Simulation summary

Within PET-OMat-S (machine-learned potential), HfMo (Pm-3m) is found to have a mean atomic volume of 18.3 A^3/atom.